DFT-PBEsol run on BiSbTe3, neutral Bi-on-Sb antisite in a sheet, 20-atom cell, from the pure elements finished: defect formation enthalpy ΔHf = -0.24 eV
DFT-r2SCAN run on Pt3V2 [I4/mmm], neutral C interstitial, 25-atom supercell, Pt-rich conditions finished: defect formation enthalpy ΔHf = 0.77 eV
BEEF-vdW run on BiSn5Mg6 [C2/m], Sb dopant on a Sn site (site 3 of 3), 1/10 substitution finished: density of states within about 0.4 eV of the Fermi energy = 0.443 states/eV per atom
DFT-PBEsol run on La2Mg2Sb2O [I4/mmm] finished: density of states within about 0.4 eV of the Fermi energy = 0.459 states/eV per atom
MS-B86bl run on ZnPt2Sc [P63/mmc] finished: computed energy band gap = 0.00 eV
DFT-r2SCAN run on ZnMg3O4 [R3m] finished: lattice parameter along the a axis = 2.968 angstrom, lattice parameter c = 59.49 angstrom
rVV10 run on Pt2S2SeTe [P2/m] finished: density of states within about 0.4 eV of the Fermi energy = 0.297 states/eV per atom
DFT-PBEsol run on La5As4Bi [I4/mmm] finished: volume = 29.9 Å³/atom
DFT-HSE06 run on CoY3Te [P21/m] finished: computed energy band gap = 0.00 eV
HSE03 run on NbZrTe4 [C2/m], neutral antisite Zr on the Nb sublattice, cell size N_atoms = 36 finished: density of states within about 0.4 eV of the Fermi energy = 0.438 states/eV per atom
HSE03 run on CoIr2Mn [P4/mmm], neutral Mn vacancy, cell size N_atoms = 32 finished: total magnetic moment per cell = 41.53 μB, maximum atom-resolved spin moment = 3.896 μB
DFT-r2SCAN run on L12 TaRh3 [Pm-3m], Y substituting for Ta, 1 in 8 finished: density of states within about 0.4 eV of the Fermi energy = 0.608 states/eV per atom
DFT-PBEsol run on Be2GeSiP4 [I-4] finished: computed maximum gap around the Fermi energy = 0.709 eV, computed energy gap between occupied and unoccupied states = 0.709 eV
DFT-r2SCAN run on Sb3Te2 [R-3m] finished: density of states within about 0.4 eV of the Fermi energy = 0.490 states/eV per atom
PBEsol+D3(BJ) run on Al3PAsSb [P3m1], neutral P vacancy (site 2 of 2), 48-atom cell, from the pure elements (remark: doubtful: it includes the strain energy of another functional's geometry) finished: defect formation enthalpy ΔHf = 3.89 eV
DFT (LDA) run on Ga2SSeTe [Cc], (010) surface, 10.3 Å film (remark: doubtful: it includes the strain energy of another functional's geometry) finished: specific surface energy = 0.66 J m-2